Simulation summary

rhombohedral BaTiO3 (space group R3m), interstitial As by r2SCAN with HSE06 band edges (remark: a lower state may be missing; an unsure finite-size correction) -> zero phonon line (electron capture at charge +5) 2.56 eV, relaxation energy (electron capture at charge +5) 1.24 eV, mean phonon energy (electron capture at charge +5) 58 meV, lower bound on the Huang Rhys factor (electron capture at charge +5) 21.5, classical barrier to nonradiative capture (electron capture at charge +5) 0.35 eV, emission width at 300 K (electron capture at charge +5) 0.70 eV
Ru substituting for one Co atom at a depth of 4.1 Å in Al/Co-terminated CoAl(110) by BEEF-vdW on rescaled rev-vdW-DF2 geometries (remark: the same calculation in rev-vdW-DF2 missed its lab check on pure metals) -> substitution energy (Ru taken from solid Ru, Co returned to ferromagnetic solid Co) -0.16 eV